First-principles data

compound & symmetry & theory & remark & ΔH$_f$ [eV atom⁻¹] \\
\hline
SrHfCl$_2$ & #164 & DFT-PBEsol & - & -0.96 \\
SnSi4C3Ge2 & P3m1 & optB86b-vdW & doubtful: it includes the strain energy of another functional's geometry & 0.09 \\